Computed values

## 4H-BaRuO3 (P63/mmc)
SevenNet-l3i5 (machine-learned potential) results
formation energy: -1.77 eV per atom

## NiSi2 (Fm-3m)
RPBE results
formation energy: -0.27 eV per atom
expt.: formation enthalpy = -94.2 kJ/mol, or -0.325 eV/atom (298 K)

## ordered Sb<sub>2</sub>Se<sub>1.5</sub>S<sub>1.5</sub>, nanosheet
MACE-MPA-0 (machine-learned potential) results
formation energy: -0.20 eV per atom

## SnV<sub>2</sub>CGe<sub>2</sub> (P3m1, no. 156)
PET-OMat-S (machine-learned potential) results
remark: doubtful: it includes the strain energy of another functional's geometry
formation energy: 0.39 eV per atom

## CSn3O8 (R3m)
DFT-PBE results
remark: doubtful: it includes the strain energy of another functional's geometry
formation energy: -0.97 eV per atom

## ordered Li<sub>2</sub>MgSi<sub>0.5</sub>Ge<sub>0.5</sub>O<sub>4</sub> (Pm, no. 6)
DFT-PBEsol results
formation energy: -2.43 eV per atom

## CaAu<sub>2</sub>ZrSn<sub>2</sub> (R3m, no. 160)
RPBE results
remark: doubtful: it includes the strain energy of another functional's geometry
formation energy: -0.60 eV per atom

## Pr<sub>6</sub>IrNi<sub>6</sub>Ga<sub>16</sub> (Fm-3m, no. 225)
DFT-PBE results
formation energy: -0.49 eV per atom

## GaVO4 (Cmmm)
DFT-PBEsol results
formation energy: -2.13 eV per atom

## NbMoSe3Te (P3m1)
PBE+D3(BJ) results
formation energy: -0.62 eV per atom

## Na<sub>2</sub>CuCl<sub>3</sub> (P-3m1, no. 164)
PET-OMat-S (machine-learned potential) results
formation energy: -1.40 eV per atom

## V<sub>2</sub>SeP (P-6m2, no. 187)
PET-OMat-S (machine-learned potential) results
formation energy: -0.65 eV per atom

## Pd<sub>2</sub>Co<sub>3</sub> (R-3m, no. 166)
MACE-MPA-0 (machine-learned potential) results
formation energy: 0.09 eV per atom

## SbB<sub>3</sub>N<sub>4</sub> (Imm2, no. 44)
DFT (LDA) results
remark: doubtful: it includes the strain energy of another functional's geometry
formation energy: -0.31 eV per atom

## GaB<sub>3</sub>N<sub>2</sub>P<sub>2</sub> (Cm, no. 8)
DFT (LDA) results
remark: doubtful: it includes the strain energy of another functional's geometry
formation energy: -0.41 eV per atom

## δ-Ni<sub>2</sub>Si
SevenNet-l3i5 (machine-learned potential) results
formation energy: -0.57 eV per atom
expt.: formation enthalpy = -132 kJ/mol (anti-PbCl2 type, low-temperature form, 298 K)